{"compound": "V3SbTe2", "space_group": "Cmcm, No. 63", "method": "r2SCAN+D4", "incompressibility [GPa]": 75}
{"compound": "ThSiS4", "space_group": "I41/acd, No. 142", "method": "DFT-r2SCAN", "incompressibility [GPa]": 48}
{"compound": "arsenic triselenide", "space_group": "P-1, No. 2", "measured": "As2Se3 (amorphous): bulk modulus 14 GPa (adiabatic)", "method": "r2SCAN+D4", "incompressibility [GPa]": 15}
{"compound": "Zr3In", "space_group": "I4/mmm, No. 139", "method": "DFT-r2SCAN", "incompressibility [GPa]": 98}
{"compound": "Fe3Ga2Al", "space_group": "Imma, No. 74", "method": "DFT-r2SCAN", "incompressibility [GPa]": 136}
{"compound": "Ba4Ti6O13N", "space_group": "Fmm2, No. 42", "method": "DFT-r2SCAN", "incompressibility [GPa]": 143}
{"compound": "BHS", "space_group": "R3m, No. 160", "method": "r2SCAN+rVV10", "incompressibility [GPa]": 40}
{"compound": "SrAl12Sb6Se10", "space_group": "I-43m, No. 217", "method": "r2SCAN+rVV10", "incompressibility [GPa]": 47}
{"compound": "Cs2BeSiTe2Se2", "space_group": "C2, No. 5", "method": "DFT-r2SCAN", "incompressibility [GPa]": 13}
{"compound": "Ce4C3N", "space_group": "Pm-3m, No. 221", "method": "DFT-r2SCAN", "incompressibility [GPa]": 133}
{"compound": "AgAlI3Br", "space_group": "Pnma, No. 62", "method": "r2SCAN+rVV10", "incompressibility [GPa]": 10}
{"compound": "Ta2IrAl3", "space_group": "R-3m, No. 166", "method": "DFT-r2SCAN", "incompressibility [GPa]": 204}
{"compound": "Lu2Co(SO4)2(TeO3)2", "space_group": "P-1, No. 2", "method": "r2SCAN+U", "incompressibility [GPa]": 45}
{"compound": "Ti3Cd2B4", "space_group": "P-3m1, No. 164", "method": "r2SCAN+rVV10", "incompressibility [GPa]": 151}
{"compound": "Ba2ScInSnO3", "space_group": "P4/nmm, No. 129", "method": "DFT-r2SCAN", "incompressibility [GPa]": 65}
{"compound": "BaSr7In4O12Cl4", "space_group": "Cm, No. 8", "method": "r2SCAN+rVV10", "incompressibility [GPa]": 83}
{"compound": "KB5C", "space_group": "P4mm", "method": "DFT-r2SCAN", "incompressibility [GPa]": 156}
{"compound": "niobium indium carbide", "space_group": "R-3m, No. 166", "method": "DFT-PBEsol", "incompressibility [GPa]": 164}
{"compound": "EuZr3C2N2", "space_group": "R-3m, No. 166", "method": "DFT-r2SCAN", "incompressibility [GPa]": 203}
{"compound": "HfZrFe4Si2", "space_group": "P4/mmm, No. 123", "method": "DFT-r2SCAN", "incompressibility [GPa]": 224}
{"compound": "Ir3Pt5P3", "space_group": "I41md, No. 109", "method": "DFT-PBEsol", "incompressibility [GPa]": 269}
{"compound": "HgZn4BeTe6", "space_group": "C222, No. 21", "method": "r2SCAN+rVV10", "incompressibility [GPa]": 52}
{"compound": "Ta2Ga5Al", "space_group": "I-4m2, No. 119", "method": "r2SCAN+rVV10", "incompressibility [GPa]": 143}
{"compound": "Ac3AsS2", "space_group": "I4/mmm, No. 139", "method": "DFT-r2SCAN", "incompressibility [GPa]": 72}
{"compound": "Y5TaN6", "space_group": "C2/m", "method": "DFT-r2SCAN", "incompressibility [GPa]": 193}
{"compound": "Lu7ScHf6N14", "space_group": "P1, No. 1", "method": "DFT-r2SCAN", "incompressibility [GPa]": 229}
{"compound": "Ge9As", "space_group": "R3m, No. 160", "method": "r2SCAN+rVV10", "incompressibility [GPa]": 67}
{"compound": "CaMgTeSe", "space_group": "R3m, No. 160", "method": "r2SCAN+rVV10", "incompressibility [GPa]": 52}
{"compound": "ZnNi4O5", "space_group": "C2/m, No. 12", "method": "r2SCAN+U", "incompressibility [GPa]": 209}
{"compound": "Cs2HgBe11NiHf12Te12", "space_group": "P1", "method": "r2SCAN+rVV10", "incompressibility [GPa]": 38}
{"compound": "indium(I) tetrafluoroborate", "space_group": "Pnma, No. 62", "method": "r2SCAN+rVV10", "incompressibility [GPa]": 23}
{"compound": "La4CuGaAs2F2", "space_group": "P63/mmc, No. 194", "method": "DFT-PBEsol", "incompressibility [GPa]": 76}